Computed values

At the harmonic transition-state theory on RPBE//rev-vdW-DF2 level, the reaction Ru(C2H5)Cp(CO)* → RuCp(CO)* + C2H5* on Ru(10-11) (remark: a bond is so stretched that an adsorbate may be little more than its pieces; the barrier may be far too high, as the path may not begin at the reactant's lowest pose; the path may not begin at the reactant's pose) shows a log10 k_fwd (s⁻¹) at 200 °C of -0.1, a log10 k_fwd (s⁻¹) at 300 °C of 1.9 and a log10 k_fwd (s⁻¹) at 400 °C of 3.4.
At the harmonic transition-state theory on r2SCAN+rVV10//rev-vdW-DF2 level, the elementary step CH3NHC* + * → CH3NC* + H* on Mo(110) (remark: the same calculation in rev-vdW-DF2 missed its lab check on barriers) shows a log10 k_fwd (s⁻¹) at 200 °C of 4.0, a log10 k_fwd (s⁻¹) at 300 °C of 5.6, a log10 k_fwd (s⁻¹) at 400 °C of 6.8 and a base-10 logarithm of the per-site reverse rate constant in s⁻¹ at 300 °C and unit coverages of -2.8.
According to harmonic transition-state theory on rev-vdW-DF2, the formation of SiCl* and dmap* from SiClOCH(CH2N(CH3)2)(CH3)* on the Si-terminated (111) facet of NiSi2 (dmap: 1-dimethylamino-2-propoxide) (remark: this method missed its lab check on barriers) has a log10 k_fwd (s⁻¹) at 200 °C of 10.9, a log10 k_fwd (s⁻¹) at 300 °C of 11.3, a log10 k_fwd (s⁻¹) at 400 °C of 11.5 and a base-10 logarithm of the per-site reverse rate constant in s⁻¹ at 300 °C and unit coverages of 8.7.
At the harmonic transition-state theory on RPBE//rev-vdW-DF2 level, the decomposition SiFCH3* → SiCH3* + F* over Si-terminated IrSi(011), indexed with b < a < c shows a log10 k_fwd (s⁻¹) at 200 °C of 7.7, a log10 k_fwd (s⁻¹) at 300 °C of 8.6, a log10 k_fwd (s⁻¹) at 400 °C of 9.2 and a base-10 logarithm of the per-site reverse rate constant in s⁻¹ at 300 °C and unit coverages of 6.8.
At the harmonic transition-state theory on optB88-vdW//rev-vdW-DF2 level, the reaction H2* + Cl* → HCl* + H* on Rh(111) precovered with 6.0 I per nm² (cell cross-section 1.01 nm^2) (remark: the same calculation in rev-vdW-DF2 missed its lab check on clean surfaces' barriers; DFT didn't follow the whole path) shows a log10 k_fwd (s⁻¹ per site, unit coverages) at 200 °C of 1.9, a log10 k_fwd (s⁻¹ per site, unit coverages) at 300 °C of 3.7, a log10 k_fwd (s⁻¹ per site, unit coverages) at 400 °C of 5.0 and a base-10 logarithm of the per-site reverse rate constant in s⁻¹ at 300 °C and unit coverages of 6.0.
According to harmonic transition-state theory on r2SCAN+rVV10//rev-vdW-DF2, C2H2* → CHC* + H* on Al/Co-terminated CoAl(110) (remark: the same calculation in rev-vdW-DF2 missed its lab check on barriers; the slab's lower magnetic state isn't used) has a log10 k_fwd (s⁻¹) at 200 °C of 1.9, a log10 k_fwd (s⁻¹) at 300 °C of 4.0, a log10 k_fwd (s⁻¹) at 400 °C of 5.5, a base-10 logarithm of the per-site reverse rate constant in s⁻¹ at 300 °C and unit coverages of 5.2 and a log10 of the reactive uptake coefficient per gas-surface collision at T = 300 °C of 0.0.
According to harmonic transition-state theory on RPBE//rev-vdW-DF2, the reaction Hf(NH)I2* → Hf(NH)I* + I* on Hf/N-terminated HfN(100) (remark: the program warned about an electronic state) has a log10 k_fwd (s⁻¹) at 200 °C of 9.2, a log10 k_fwd (s⁻¹) at 300 °C of 9.8, a log10 k_fwd (s⁻¹) at 400 °C of 10.2 and a base-10 logarithm of the per-site reverse rate constant in s⁻¹ at 300 °C and unit coverages of 7.7.
At the harmonic transition-state theory on r2SCAN+rVV10//rev-vdW-DF2 level, the reaction Ni(EtCp)* + H* → Ni* + EtCpH* on Al/Ni-terminated NiAl(110) (EtCpH: 1-ethylcyclopentadiene) (remark: the same calculation in rev-vdW-DF2 missed its lab check on barriers; only an estimate, as no saddle converged) shows a log10 k_fwd (s⁻¹ per site, unit coverages) at 200 °C of -13.4, a log10 k_fwd (s⁻¹ per site, unit coverages) at 300 °C of -8.9, a log10 k_fwd (s⁻¹ per site, unit coverages) at 400 °C of -5.7 and a base-10 logarithm of the per-site reverse rate constant in s⁻¹ at 300 °C and unit coverages of 9.2.
According to harmonic transition-state theory on RPBE//rev-vdW-DF2, the reaction RuF* → Ru* + F* on Ru/Si-terminated CsCl-type RuSi(110) has a log10 k_fwd (s⁻¹) at 200 °C of 3.3, a log10 k_fwd (s⁻¹) at 300 °C of 4.9, a log10 k_fwd (s⁻¹) at 400 °C of 6.0 and a base-10 logarithm of the per-site reverse rate constant in s⁻¹ at 300 °C and unit coverages of 6.3.
According to harmonic transition-state theory on rev-vdW-DF2, the surface reaction HCl* + O* → OH* + Cl* on the Si-terminated TaSi2(10-12) surface (remark: this method missed its lab check on barriers; the surface itself rearranges) has a log10 k_fwd (s⁻¹ per site, unit coverages) at 200 °C of 9.3, a log10 k_fwd (s⁻¹ per site, unit coverages) at 300 °C of 9.6, a log10 k_fwd (s⁻¹ per site, unit coverages) at 400 °C of 9.8 and a base-10 logarithm of the per-site reverse rate constant in s⁻¹ at 300 °C and unit coverages of 5.7.
According to harmonic transition-state theory on r2SCAN+rVV10//rev-vdW-DF2, the reaction AlH2(N(CH3)3)* → AlH2* + N(CH3)3* on Al/Rh-terminated RhAl(110) (remark: the same calculation in rev-vdW-DF2 missed its lab check on barriers) has a log10 k_fwd (s⁻¹) at 200 °C of 4.7, a log10 k_fwd (s⁻¹) at 300 °C of 6.3, a log10 k_fwd (s⁻¹) at 400 °C of 7.4 and a base-10 logarithm of the per-site reverse rate constant in s⁻¹ at 300 °C and unit coverages of 8.2.
According to harmonic transition-state theory on RPBE//rev-vdW-DF2, the elementary step Al(CH3)2Cl* + * → Al(CH3)2* + Cl* on W(110) (remark: it probably has a faster way to split) has a log10 k_fwd (s⁻¹) at 200 °C of 11.9, a log10 k_fwd (s⁻¹) at 300 °C of 12.0, a log10 k_fwd (s⁻¹) at 400 °C of 12.1, a base-10 logarithm of the per-site reverse rate constant in s⁻¹ at 300 °C and unit coverages of 9.1 and a log10 of the reactive uptake coefficient per gas-surface collision at T = 300 °C of 0.0.
According to harmonic transition-state theory on r2SCAN+rVV10//rev-vdW-DF2, H abstraction from adsorbed cyclo[CH2CH2CH2CH2CH2CH] giving adsorbed cyclo[CH2CH2CH2CH2CHCH] and adsorbed H on Si-terminated C54-TiSi2(111) (remark: the same calculation in rev-vdW-DF2 missed its lab check on barriers) has a log10 k_fwd (s⁻¹) at 200 °C of -1.9, a log10 k_fwd (s⁻¹) at 300 °C of 0.6, a log10 k_fwd (s⁻¹) at 400 °C of 2.4 and a base-10 logarithm of the per-site reverse rate constant in s⁻¹ at 300 °C and unit coverages of 3.8.
According to harmonic transition-state theory on RPBE//rev-vdW-DF2, H atom transfer from adsorbed CHNH2 to the Al-terminated Al3Ta(110) surface, leaving CHNH* has a log10 k_fwd (s⁻¹) at 200 °C of -0.1, a log10 k_fwd (s⁻¹) at 300 °C of 2.2, a log10 k_fwd (s⁻¹) at 400 °C of 3.9 and a base-10 logarithm of the per-site reverse rate constant in s⁻¹ at 300 °C and unit coverages of 0.5.
According to harmonic transition-state theory on r2SCAN+rVV10//rev-vdW-DF2, H atom transfer from adsorbed CH2CHC to the Si-terminated Mo3Si(110) surface, leaving CHCHC* (remark: the same calculation in rev-vdW-DF2 missed its lab check on barriers) has a log10 k_fwd (s⁻¹) at 200 °C of 5.4, a log10 k_fwd (s⁻¹) at 300 °C of 6.7, a log10 k_fwd (s⁻¹) at 400 °C of 7.7 and a base-10 logarithm of the per-site reverse rate constant in s⁻¹ at 300 °C and unit coverages of 7.1.
According to harmonic transition-state theory on RPBE//rev-vdW-DF2, splitting of CH2CHCH2* into CH2CH* + CH2* on the mixed cobalt/silicon-terminated CoSi(100) surface (remark: the barrier may be too low, as DFT didn't follow the whole path) has a log10 k_fwd (s⁻¹) at 200 °C of 1.1, a log10 k_fwd (s⁻¹) at 300 °C of 3.2, a log10 k_fwd (s⁻¹) at 400 °C of 4.7 and a base-10 logarithm of the per-site reverse rate constant in s⁻¹ at 300 °C and unit coverages of 6.5.
At the harmonic transition-state theory on optB88-vdW//rev-vdW-DF2 level, the elementary step OBO* + * → BO* + O* on Ir(111) (remark: the same calculation in rev-vdW-DF2 missed its lab check on barriers) shows a log10 k_fwd (s⁻¹) at 200 °C of -3.9, a log10 k_fwd (s⁻¹) at 300 °C of -1.0, a log10 k_fwd (s⁻¹) at 400 °C of 1.0 and a base-10 logarithm of the per-site reverse rate constant in s⁻¹ at 300 °C and unit coverages of 4.0.
At the harmonic transition-state theory on rev-vdW-DF2 level, MoO2I2* → MoO2I* + I* on the Si-terminated tetragonal MoSi2(112) surface (remark: this method missed its lab check on barriers; the surface itself rearranges; the barrier may be too low, as DFT didn't follow the whole path) shows a log10 k_fwd (s⁻¹) at 200 °C of 11.9, a log10 k_fwd (s⁻¹) at 300 °C of 12.0, a log10 k_fwd (s⁻¹) at 400 °C of 12.1 and a base-10 logarithm of the per-site reverse rate constant in s⁻¹ at 300 °C and unit coverages of 2.7.
According to harmonic transition-state theory on optB88-vdW//rev-vdW-DF2, CH3C(CH3)NCH* → CH3C(CH3)NC* + H* on Ni/Si-terminated NiSi(111) (remark: the same calculation in rev-vdW-DF2 missed its lab check on barriers) has a log10 k_fwd (s⁻¹) at 200 °C of 0.0, a log10 k_fwd (s⁻¹) at 300 °C of 2.1, a log10 k_fwd (s⁻¹) at 400 °C of 3.7 and a base-10 logarithm of the per-site reverse rate constant in s⁻¹ at 300 °C and unit coverages of 2.2.
At the harmonic transition-state theory on optB88-vdW//rev-vdW-DF2 level, the reaction CO* → C* + O* on Si-terminated PtSi(011) (axes b < a < c) (remark: the same calculation in rev-vdW-DF2 missed its lab check on barriers; the surface itself rearranges; a much lower path may exist) shows a log10 k_fwd (s⁻¹) at 200 °C of -11.1, a log10 k_fwd (s⁻¹) at 300 °C of -7.1, a log10 k_fwd (s⁻¹) at 400 °C of -4.3, a base-10 logarithm of the per-site reverse rate constant in s⁻¹ at 300 °C and unit coverages of 1.3 and a log10 of the reactive uptake coefficient per gas-surface collision at T = 300 °C of -17.6.
According to harmonic transition-state theory on r2SCAN+rVV10//rev-vdW-DF2, the reaction Al(C2H5)2(hfac)* → Al(C2H5)2* + hfac* on Al-terminated θ-CuAl2(001) (hfac: hexafluoroacetylacetonate) (remark: the same calculation in rev-vdW-DF2 missed its lab check on barriers; the barrier may be too low, as DFT didn't follow the whole path; DFT didn't follow the whole path) has a log10 k_fwd (s⁻¹) at 200 °C of 0.9, a log10 k_fwd (s⁻¹) at 300 °C of 3.2, a log10 k_fwd (s⁻¹) at 400 °C of 4.8 and a log10 of the reactive uptake coefficient per gas-surface collision at T = 300 °C of 0.0.
According to harmonic transition-state theory on rev-vdW-DF2, the reaction SiH4* → SiH3* + H* on Sc/Si-terminated ScSi(010) (axes c < a < b) (remark: this method missed its lab check on barriers) has a log10 k_fwd (s⁻¹) at 200 °C of 10.5, a log10 k_fwd (s⁻¹) at 300 °C of 11.0, a log10 k_fwd (s⁻¹) at 400 °C of 11.2, a base-10 logarithm of the per-site reverse rate constant in s⁻¹ at 300 °C and unit coverages of 8.1 and a log10 of the reactive uptake coefficient per gas-surface collision at T = 300 °C of 0.0.
According to harmonic transition-state theory on RPBE//rev-vdW-DF2, the elementary step CH3CHCH2* + * → CH3CHCH* + H* on Co(0001) has a log10 k_fwd (s⁻¹) at 200 °C of 8.4, a log10 k_fwd (s⁻¹) at 300 °C of 9.3, a log10 k_fwd (s⁻¹) at 400 °C of 9.9, a base-10 logarithm of the per-site reverse rate constant in s⁻¹ at 300 °C and unit coverages of 8.5 and a log10 of the reactive uptake coefficient per gas-surface collision at T = 300 °C of -7.8.
According to harmonic transition-state theory on RPBE//rev-vdW-DF2, the reaction WI3* → WI2* + I* on Si-terminated tetragonal WSi2(112) has a log10 k_fwd (s⁻¹) at 200 °C of 12.3, a log10 k_fwd (s⁻¹) at 300 °C of 12.3, a log10 k_fwd (s⁻¹) at 400 °C of 12.3 and a base-10 logarithm of the per-site reverse rate constant in s⁻¹ at 300 °C and unit coverages of 9.0.